DFT results

Task: estimate the r²SCAN result for MgRu4Sn6 in I-42m.
Answer: plasma frequency 1.25 eV, rms Fermi velocity 1.62 ×10⁵ m/s, resistivity times mean free path 63.3 ×10⁻¹⁶ Ω m², lowest plasma frequency 1.04 eV, highest plasma frequency 1.59 eV and resistivity times mean free path along best axis 39.7 ×10⁻¹⁶ Ω m²

Task: estimate the r2SCAN shifted to the HSE06 gap result for Ba2FeScAsO3 in P4/nmm.
Answer: calculated onset above band gap 0.03 eV, onset of direct absorption at 10 per μm 2.23 eV, direct absorption at 589 nm 7.3 per μm and efficiency of an ideal solar cell 0.5 μm thick by direct absorption 31.2 %

Task: estimate the r²SCAN result for Nb2Co12P7 in P-6.
Answer: energy of formation -0.59 eV per atom

Q: What does r2SCAN+rVV10 give for C11H16N2O5S in P-1?
A: The electrons per atom (filled shells, C 2p) is 2.8, the band centre from the valence band top (filled shells, C 2p) is -4.88 eV, the electrons per atom (filled shells, H 1s) is 0.6, the band centre from the valence band top (filled shells, H 1s) is -5.40 eV, the electrons per atom (filled shells, O 2p) is 4.6 and the band centre from the valence band top (filled shells, O 2p) is -3.34 eV.

Task: estimate the GW (G₀W₀@r2SCAN) result for Mg2HgZnSe4 in I-42m.
Answer: calculated least direct gap 2.55 eV, quasiparticle weight at valence top 0.77, quasiparticle weight at conduction bottom 0.80, calculated band gap with spin-orbit coupling 2.44 eV and calculated least direct gap with spin-orbit coupling 2.44 eV

Q: What does r²SCAN give for V2Ru3Pd3 in Pmmm?
A: The width of hyperbolic range is 0.00 eV and the mean interband ε2 from 800 to 2500 nm is 75.

Q: What does r²SCAN give for Ag3ZrF8 in Pm-3m?
A: The states at the Fermi level per eV per atom of its element (Ag 4d) is 2.11, the states at the Fermi level per eV per atom of its element (Zr 4d) is 0.048 and the states at the Fermi level per eV per atom of its element (F 2p) is 0.25.

Task: estimate the r²SCAN result for Ca2TiRh5Si2 in P4/mbm.
Answer: mean Bader basin volume (Ca) 11.9 Å³, mean Bader basin volume (Ti) 10.6 Å³, mean Bader basin volume (Rh) 20.8 Å³ and mean Bader basin volume (Si) 10.8 Å³

Q: What does r2SCAN+rVV10 give for K3Pb2US6 in C2/m?
A: The magnetisation is 0.036 T.

Q: What does r2SCAN+U give for NiAlW2O8 in P1?
A: The nearest neighbours (W–O) is 1.81 Å, the nearest neighbours (Al–O) is 1.85 Å and the nearest neighbours (Ni–O) is 1.97 Å.

Q: What does r²SCAN give for Ca2Rh3Sn5 in Cmc21?
A: The resistivity times mean free path along worst axis is 43.3 ×10⁻¹⁶ Ω m².

Task: estimate the r²SCAN result for Na4PdPtH4 in P4/mmm.
Answer: electrons per atom (filled shells, Pd 4d) 9.6, band centre from the Fermi level (filled shells, Pd 4d) -2.52 eV, electrons per atom (filled shells, Pt 5d) 9.4, band centre from the Fermi level (filled shells, Pt 5d) -2.37 eV, electrons per atom (filled shells, H 1s) 1.4 and band centre from the Fermi level (filled shells, H 1s) -4.78 eV